Calculated properties

adsorbate-free Ir(111), reaction TiCl3* → TiCl2* + Cl* (further dissociation; following TiCl4 → TiCl3* + Cl*; the grafted Ti is bonded to three Ir of the surface), A = 1.02 nm² per surface cell
functional: r²SCAN+rVV10
Ti-Cl distance at the transition state (a bond that the reaction breaks): 3.36 Å
lower bound on the transition state's imaginary frequency: 55 cm-1